HfZrPtSe6 in P3m1 / r2SCAN+rVV10 / computed lowest direct band-gap energy E_dir 1.034 eV